Computed values

| formula | space group | theory | result |
|---|---|---|---|
| YZr2Zn2 | Cmcm, no. 63 | r2SCAN | states at the Fermi level per eV per atom of its element (Y 4d) 0.84; states at the Fermi level per eV per atom of its element (Zr 4d) 0.99; states at the Fermi level per eV per atom of its element (Zn 3d) 0.014 |
| Sc4RuPd3 | P4/mmm | r2SCAN | states at the Fermi level per eV per atom of its element (Sc 3d) 0.47; states at the Fermi level per eV per atom of its element (Ru 4d) 0.18; states at the Fermi level per eV per atom of its element (Pd 4d) 0.17 |
| TaSeS | P3m1, no. 156 | r2SCAN+rVV10 | states at the Fermi level per eV per atom of its element (Ta 5d) 1.12; states at the Fermi level per eV per atom of its element (Se 4p) 0.18; states at the Fermi level per eV per atom of its element (S 3p) 0.20 |
| Nd10Au3As8O10 | I4/m, no. 87 | r2SCAN | states at the Fermi level per eV per atom of its element (Nd 5d) 0.016; states at the Fermi level per eV per atom of its element (Au 5d) 0.074; states at the Fermi level per eV per atom of its element (As 4s) 0.018; states at the Fermi level per eV per atom of its element (As 4p) 0.12; states at the Fermi level per eV per atom of its element (O 2p) 0.002 |